Simulation summary

formula	space group	case	functional	remark	result	lab value
FeZnPBr	No. 6	-	PBE	-	density of states within about 0.2 eV of the Fermi level 0.611 states/eV per atom; largest spin moment on one atom 2.672 μB	-
Hf-Ag compound Hf₂Ag	No. 139	-	PBEsol	-	density of states within about 0.2 eV of the Fermi level 0.414 states/eV per atom; mean Fermi velocity 4.620 10⁵ m/s; Drude plasma energy (mean over directions) 3.699 eV; Drude plasma energy (in the basal plane) 3.676 eV; Drude plasma energy (along c) 3.745 eV; resistivity times mean free path, ρλ (mean over directions) 19.02 10⁻¹⁶ Ω m²	-
cobalt indium germanide (Co₂InGe)	No. 225	-	PBE	-	density of states within about 0.2 eV of the Fermi level 0.437 states/eV per atom; mean Fermi velocity 4.647 10⁵ m/s; spin polarisation near the Fermi level 17.01 %; largest spin moment on one atom 0.730 μB	-
Fe-Pd-Ni compound FePdNi₂	No. 160	-3% uniaxial strain along [0001]	PBEsol	-	density of states within about 0.2 eV of the Fermi level 1.223 states/eV per atom; mean Fermi velocity 2.567 10⁵ m/s; spin polarisation near the Fermi level -67.39 %; largest spin moment on one atom 2.683 μB; energy relative to the unstrained cell 11.30 meV/atom; uniaxial stress, positive in tension -9.905 GPa	-
ruthenium nickel silicide (RuNiSi₄)	No. 166	at 5 GPa	PBEsol	-	density of states within about 0.2 eV of the Fermi level 0.335 states/eV per atom	-
ordered Zr₀.₅Ti₀.₅C	No. 59	-	PW91	-	density of states within about 0.2 eV of the Fermi level 0.151 states/eV per atom	-
Cu-Au-In compound Cu₂AuIn	No. 216	-	WC	-	density of states within about 0.2 eV of the Fermi level 0.269 states/eV per atom; mean Fermi velocity 12.69 10⁵ m/s	-
AgSbTe2	R-3m	-	PBEsol+D3(BJ)	-	density of states within about 0.2 eV of the Fermi level 0.245 states/eV per atom	-
cadmium lead arsenide (CdPbAs₂)	No. 115	at 2 GPa	PBE	doubtful	density of states within about 0.2 eV of the Fermi level 0.147 states/eV per atom	-
L12 MnPt3	Pm-3m	-	optB88-vdW	-	density of states within about 0.2 eV of the Fermi level 0.822 states/eV per atom; mean Fermi velocity 4.056 10⁵ m/s; spin polarisation near the Fermi level 19.24 %; largest spin moment on one atom 3.900 μB	ordered moment = 3.72 μB (for Mn, Mn site, incompletely ordered alloy, polarized neutron diffraction)
GePbCSn	P3m1	at 4 GPa	rev-vdW-DF2	-	density of states within about 0.2 eV of the Fermi level 0.289 states/eV per atom	-
tantalum arsenide (TaAs)	No. 186	-	r2SCAN	-	density of states within about 0.2 eV of the Fermi level 0.459 states/eV per atom; mean Fermi velocity 2.021 10⁵ m/s; energy relative to the I41md structure 820.4 meV/atom	-